First-principles data

When an F atom (in F3Ge; bonded to Ge) of reacted GeF4 (split into F3Ge (on Cu) and F (on Cu)) on bare Cu(111) (coverage 1.14 per nm²) is calculated with PBEsol ΔSCF on r2SCAN+rVV10 geometries (remark: not checked against measurements; other products may be lower), the chemical shift of the fluorine 1s binding energy relative to fluorine bonded to germanium in GeF₄ vapour, corrected by adding the work function of the adsorbate-free surface is -4.67 eV.
When an F atom (bonded to Si of the surface) of reacted SiF4 (split into F3Si (on Si) and F (on Si)) on clean NiSi(010) (Pnma setting, b the shortest axis) (adsorbate coverage of 0.89 per nm²) is calculated with PBEsol ΔSCF on r2SCAN+rVV10 geometries (remark: not checked against measurements; the thin slab distorts; the surface is metastable, as it has a lower form; other products may be lower), the chemical shift of the fluorine 1s binding energy relative to fluorine bonded to silicon in SiF₄ vapour, corrected by adding the work function of the adsorbate-free surface is -4.74 eV.
We ran PBEsol ΔSCF on r2SCAN+rVV10 geometries on an F atom (in a molecule with no bond to the surface; bonded to H; donating an H bond to O) of intact adsorbed HF on bare a-InGaZnO₄ (adsorbate coverage of 0.86 per nm²) (remark: not checked against measurements; one small patch, and a learned potential made the glass; at best metastable, as a reacted form is lower) and found that its F 1s BE shift (reference: F attached to H in HF vapor) is -3.68 eV.
We ran r2SCAN ΔSCF on r2SCAN+rVV10 geometries on an F atom (bonded to 2 Ru of the surface) of reacted NF3 (split into N (on Ru) and 3 × F (on Ru)) on bare Ru(0001) (coverage 0.99 per nm²) (remark: not checked against measurements; other products may be lower) and found that its chemical shift of the fluorine 1s binding energy relative to fluorine bonded to nitrogen in NF₃ vapour, corrected by adding the work function of the adsorbate-free surface is -6.97 eV, its initial-state part of BE(F 1s) + Φ(adsorbate-free surface) − BE(1s of N-bonded F in NF₃ gas) is -2.83 eV and its F 1s core-level shift minus its initial-state part, both relative to F bonded to N in gas-phase NF₃ and with the adsorbate-free surface work function added is -4.14 eV.
We ran HSE06 ΔSCF on r2SCAN+rVV10 geometries on an F atom (bonded to Si; one of 2 alike) of intact adsorbed SiF4 on bare AlN(10-10) (coverage 1.08 per nm²) (remark: not checked against measurements; at best metastable, as a reacted form is lower; less sure, as electrons probably drifted into a level that the hole pulls down) and found that its F 1s BE shift (reference: F attached to Si in SiF₄ vapor) is -0.54 eV.
When an F atom (bonded to Si of the surface) of reacted WF6 (split into F5W (on Co and Si) and F (on Si)) on clean Si-Co-Si trilayer-terminated CoSi₂(111) (adsorbate coverage of 0.91 per nm²) is calculated with PBEsol ΔSCF on r2SCAN+rVV10 geometries (remark: not checked against measurements; other products may be lower), the chemical shift of the fluorine 1s binding energy relative to fluorine bonded to tungsten in WF₆ vapour, corrected by adding the work function of the adsorbate-free surface is -3.58 eV.
We ran PBEsol ΔSCF on r2SCAN+rVV10 geometries on an F atom (in C5HF6O2, which has no bond to the surface; bonded to C; one of 6 alike) of reacted hexafluoroacetylacetone (enol) (split into C5HF6O2 (with no bond to the surface) and H (on N)) on β-Si₃N₄(0001) surface with 6.0 NH₂ and 6.0 NH groups per nm² (adsorbate coverage of 0.67 per nm²) (remark: not checked against measurements; other products may be lower) and found that its F 1s BE shift (ref. C-bonded F in Hhfac gas, 1.35 Å from its non-H neighbor) is -2.39 eV.
When an F atom (bonded to C; F-C 1.34 Å; one of 3 alike) of intact adsorbed hexafluoroacetylacetone (enol) on clean Mo(110) (adsorbate coverage of 0.89 per nm²) is calculated with RPBE ΔSCF on r2SCAN+rVV10 geometries (remark: not checked against measurements), the core-level F 1s binding-energy shift (relative to F bonded to C in gaseous Hhfac, 1.35 Å from its heavy neighbour, after adding the adsorbate-free surface's work function) is -2.13 eV.
We ran PBEsol ΔSCF on r2SCAN+rVV10 geometries on an F atom (bonded to Si of the surface) of reacted F2 (split into FHO (with OH from the slab, with no bond to the surface) and F (on Si)) on α-quartz SiO₂(0001) with a geminal silanol density of 9.7 nm⁻² (adsorbate coverage of 0.70 per nm²) (remark: not checked against measurements; other products may be lower) and found that its F 1s binding energy shift relative to F bonded to F in gas-phase F₂ is -4.33 eV.
We ran PBEsol ΔSCF on r2SCAN geometries on the C_O–F_O center in c-indium(III) oxide (charge -1, atom: F with 4 In at 2.20 to 2.66 Å and 2 O at 2.62 to 2.73 Å, part of the defect) (remark: such values missed their lab check, which had only other elements) and found that its F 1s BE shift referenced to the fluorine-on-oxygen defect with charge +1 is -1.12 eV.
When an F atom (in F5Mo; bonded to Mo; accepting 2 H bonds from O) of reacted MoF6 (split into F5MoO (with O from the slab, with no bond to the surface) and F (on Al)) on amorphous Al2O3 with 7.2 OH per nm² (coverage 0.90 per nm²) is calculated with PBEsol ΔSCF on r2SCAN+rVV10 geometries (remark: not checked against measurements; one small patch, and a learned potential made the glass; the surface is metastable, as it has a lower form; includes a rearrangement of the slab; other products may be lower), the F 1s BE shift (reference: F attached to Mo in MoF₆ vapor) is -3.38 eV.
We ran RPBE ΔSCF on r2SCAN+rVV10 geometries on an F atom (in CF; bonded to C) of reacted CF2 (split into CF (on Al and Ni) and F (on Al)) on bare NiAl (110) substrate (adsorbate coverage of 1.08 per nm²) (remark: not checked against measurements; other products may be lower) and found that its chemical shift of the fluorine 1s binding energy relative to fluorine bonded to carbon in CF₂ vapour, corrected by adding the work function of the adsorbate-free surface is -5.84 eV.
We ran HSE06 ΔSCF on r2SCAN+rVV10 geometries on an F atom (bonded to 2 Zr of the surface) of reacted ClF3 (split into ClF (on O and Zr) and 2 × F (on Zr)) on bare monoclinic ZrO2(-111) (coverage 0.75 per nm²) (remark: not checked against measurements; other products may be lower) and found that its core-level shift (CLS) of F 1s with respect to the mean over the distinct F atoms bound to Cl in the free ClF₃ molecule is -3.52 eV.
When an F atom (bonded to W, and to Rh of the surface; one of 3 alike) of intact adsorbed WF6 on clean Rh(111) (adsorbate coverage of 1.01 per nm²) is calculated with PBEsol ΔSCF on r2SCAN+rVV10 geometries (remark: not checked against measurements), the chemical shift of the fluorine 1s binding energy relative to fluorine bonded to tungsten in WF₆ vapour, corrected by adding the work function of the adsorbate-free surface is -4.58 eV.
We ran r2SCAN ΔSCF on Al on Zr's site next to F on O's site in HfZrO4 [Pc] (polar orthorhombic phase, Hf and Zr in alternate (001) planes, charge 0, on the O site with 2 Zr at 2.04 to 2.16 Å and 1 Hf at 2.13 Å, atom: F with 1 Al at 1.98 Å, 1 Hf at 2.39 Å, 1 Zr at 2.44 Å and 1 O at 2.54 Å, part of the defect) (remark: such values missed their lab check, which had only other elements) and found that its F 1s BE shift referenced to the fluorine-on-oxygen defect with charge +1 is -0.75 eV, its initial-state component of the F 1s XPS chemical shift, referenced to fluorine substituting for oxygen in the +1 charge state is -0.78 eV and its final-state contribution to the F 1s core-level shift relative to F on the O site in charge state +1 is 0.03 eV.
We ran HSE06 ΔSCF on r2SCAN+rVV10 geometries on an F atom (bonded to B; one of 3 alike) of intact adsorbed BF3 on Si(100)-(2×1):H,OH with one of each on every dimer and all OH along the same edge of the row (adsorbate coverage of 0.85 per nm²) (remark: not checked against measurements) and found that its F 1s BE shift (reference: F attached to B in BF₃ vapor) is -4.38 eV.